Calculated properties

r2SCAN+rVV10 predicts that the reaction C2H5* → H* + C2H4(g) (β-hydride elimination; the group's β H atom goes to a surface Si atom that is two bonds from its site) at the two atoms of one dimer (Si-C2H5 and Si-H) on clean Si(001)-(2×1) apart from the reaction site (slab model with a 2.36 nm² lateral cell) has a zero-point correction to the activation barrier of -0.18 eV. r2SCAN+rVV10 gives the etch step (*O)3SiF + F(g) → (*O)2SiF2 + *O• (F• breaking the Si-O back bond, from the Si side) on α-cristobalite SiO$_2$(101) slab with a surface concentration of 4.9 F atoms per nm² (periodic surface cell, 1.63 nm² in area) a zero-point correction to the activation barrier (from the adsorbed state) of -0.01 eV, a zero-point correction to the transition-state energy (relative to the separated reactants) of 0.01 eV, a zero-point correction to the adsorption energy before reaction of 0.02 eV and a zero-point correction to the reaction energy (from the separated reactants to the product) of 0.01 eV.